Computed values

## WSe₂ (tungsten diselenide) in P6̄m2, +3% biaxial strain in the (0001) plane, other dimensions held
r2SCAN+rVV10 results
electron effective mass m*: 0.44 m0

## Al₄GaN₂P₃ in I4̄m2
HSE results
length of lattice vector a: 3.578 angstrom
unit-cell edge length c: 24.54 angstrom
D_calc: 3.156 g/cm^3
mean NN distance: 2.120 angstrom
shortest center-to-vertex distance in the N coordination polyhedron: 2.001 angstrom
longest N–neighbour distance in the first coordination sphere: 2.006 angstrom

## ZnSnCl6 in R-3
PET-MAD-S 1.6+D3(BJ) (machine-learned potential) results
volume per atom: 22 Å³/atom

## CaO₁₂Zn₇ in Im3̄
GGA-PBEsol results
volume per atom: 10 Å³/atom

## Cd₃Hg₃S₃Se₂Te in Cm
SevenNet-l3i5 (machine-learned potential) results
lowest zone-center optical phonon frequency (negative if imaginary): 19.18 1/cm

## Ni2Ga2Se5 in P-3m1
DFT-LDA results
ΔE_f: -0.4 eV per atom

## Cu₂Pt in C2/m, at 16 GPa
r²SCAN results
length of lattice vector a: 9.103 angstrom
b-axis length: 2.684 angstrom
unit-cell edge length c: 6.215 angstrom
D_calc: 14.94 g/cm^3
mean NN distance: 2.456 angstrom
average distance from the Pt site to its 12 nearest neighbors: 2.627 angstrom

## Al₅NiTiW in P2
PET-OMat-S (machine-learned potential) results
volume per atom: 15 Å³/atom

## Sb2CrO2S3 in I4/mmm, spins ferromagnetic
HSE results
net spin moment: 0.3 μB per atom

## tetradymite-type Bi2Te2Se in R-3m, +1.5% uniaxial strain along [11-20]
rVV10 results
energy relative to the unstrained structure: 1.160 meV atom⁻¹
uniaxial stress σ (positive in tension): 0.716 GPa

## S₇Sb₂ in P1̄, -2% biaxial strain in the (001) plane
r2SCAN+D3(BJ) results
length of lattice vector a: 6.504 angstrom
b-axis length: 6.520 angstrom
unit-cell edge length c: 10.99 angstrom
D_calc: 3.379 g/cm^3
mean NN distance: 2.252 angstrom
shortest center-to-vertex distance in the Sb coordination polyhedron: 2.356 angstrom

## Bi₃GaS₃Te₃ in Pm, +1.2% biaxial strain in the (001) plane
HSE results
calculated min. direct gap: 1.206 eV
optical transition energy (median): 3.504 eV

## Cd₃SSe₃Sn₂Te in Cm
GGA-PBEsol results
electron effective mass m*: 0.41 m0

## Ni2ZnSi2 in C2/m
HSE results
ΔE_f: -0.3 eV per atom

## BiSbSe₃ in C2/m
r2SCAN+D3(BJ) results
electron effective mass m*: 0.19 m0

## CoFeGa in P3m1
DFT-LDA results
net spin moment: 0.8 μB per atom